Simulation summary

HSEsol gives the (11-20) surface of KIrS2 in R-3m (7.4 Å film) a theoretical band gap of 1.37 eV.
r2SCAN+D3(BJ) predicts that neutral V_Cu (14-fold site) in orthorhombic Al2 Cu3 Zn1 in Imma (24-atom host supercell) has a D(E) averaged from about 0.4 eV below to about 0.4 eV above EF of 0.180 states/eV per atom.
DFT-r2SCAN gives neutral V_Sb in tetragonal Ag1 Ba2 O6 Sb1 in I4/m (pure-element reservoirs, 50-atom supercell) a defect formation energy of 10.39 eV.
SG4 gives Y8FeGa2 in C2/m a D(E) averaged from about 0.4 eV below to about 0.4 eV above EF of 1.009 states/eV per atom.
PET-MAD-S 1.6 (machine-learned potential) gives tetragonal Ru3 Ti2 Zr1 in P4/mmm a volume per atom of 15.6 Å³ per atom.
DFT (LDA) predicts that Pd substituting for Au in Au2Cu in I4/mmm (1 in 18) (remark: doubtful: it includes the strain energy of another functional's geometry) has a substitutional energy of -0.42 eV.
DFT-r2SCAN predicts that neutral V_Al (site 4 of 5) in triclinic Al9 Co1 Mo1 Ru1 in P1 (pure-element reservoirs, 36-atom supercell) (remark: doubtful) has a defect formation energy of 1.39 eV.
PET-MAD-S 1.6 (machine-learned potential) predicts that the tetragonal Ca4 Ir1 (001) surface in I41/amd (4.0 Å thick film) has a surface energy γ of 0.50 J m⁻².
r2SCAN+rVV10 predicts that Ta_Zr in orthorhombic Bi2 Mg1 Ni2 Zr1 in Fdd2 (1 out of 4) has a substitutional energy of 2.18 eV.
optB88-vdW gives neutral Cu_Nb in tetragonal Al1 Cu1 Nb1 in I4mm (27-atom host supercell) a D(E) averaged from about 0.4 eV below to about 0.4 eV above EF of 0.436 states/eV per atom.
DFT-r2SCAN gives the tetragonal Fe1 Ir1 La1 Si2 (100) surface in I-4m2 (8.1 Å thick film) a magnetic moment per atom of 0.44 μB per atom.
DFT-r2SCAN gives S_Se (site 2 of 3) in monoclinic P1 Se3 Sr1 in P21/c (1 out of 24) a substitutional energy of -0.28 eV.
DFT-HSE06 gives tetragonal In2 Ta5 Ti1 in I4/mmm a theoretical band gap of 0.00 eV.
DFT (LDA) gives the tetragonal O1 Sc2 Sn2 Ti2 (100) surface in I4/mmm (8.2 Å thick film) a D(E) averaged from about 0.2 eV below to about 0.2 eV above EF of 1.209 states/eV per atom.
DFT-PBEsol predicts that a (101) slab of Fe1 Pd1 Pt4 (ca. 11 Å thick, outermost platinum exchanged for nickel) has a D(E) averaged from about 0.2 eV below to about 0.2 eV above EF of 1.366 states/eV per atom, a degree of spin polarisation around EF of -16.86 % and a largest on-site spin moment of 3.048 μ_B.
HISS predicts that the rhombohedral ordered Hg0.4Zn0.6Se0.4Te0.6 (11-20) surface in R3m (4.3 Å thick film) has an EA of 3.37 eV.
DFT-r2SCAN gives hexagonal Ca1 In1 Mg1 in P-62m (remark: doubtful) a D(E) averaged from about 0.2 eV below to about 0.2 eV above EF of 0.519 states/eV per atom.
DFT (LDA) predicts that Hf_Ti in tetragonal Al4 Co1 Ni2 Ti1 in P4/mmm (1 out of 4) has a D(E) averaged from about 0.4 eV below to about 0.4 eV above EF of 0.578 states/eV per atom.
DFT-r2SCAN gives Zr_Hf in tetragonal Hf2 Mg1 Ni9 in P4/mmm (1 out of 8) a substitutional energy of 0.26 eV.
DFT-HSE06 gives monoclinic C1 Ta1 Zr1 in C2/m a theoretical band gap of 0.00 eV.
HSEsol gives a (10-10) film of Mn3Sn (about 9 Å thick, with Ge for the outermost Sn) (remark: doubtful: the result may owe much to the strain of another method's geometry) a workfunction of 4.29 eV.
r2SCAN+D3(BJ)-ATM gives the (100) surface of AcOBr in P4/nmm (10.7 Å film) a valence band maximum below the vacuum level of 5.53 eV.
DFT (LDA) predicts that Cs4NiO4 in C2/m has a D(E) averaged from about 0.4 eV below to about 0.4 eV above EF of 0.653 states/eV per atom, a degree of spin polarisation around EF of -79.98 % and a largest on-site spin moment of 0.875 μ_B.
DFT-r2SCAN gives the (001) surface of BaMgAg in Pnma (4.5 Å film) a workfunction of 2.13 eV.